According to r2SCAN with spin–orbit coupling, As1 Ba4 I2 P1 (space group P2/m) has a spin splitting of the valence band of 0.00 meV, a VB spin-splitting coefficient α of 0.00 eV Å, a spin splitting of the conduction band of 0.00 meV and a SOC-induced spin-splitting parameter α (conduction band) of 0.00 eV Å.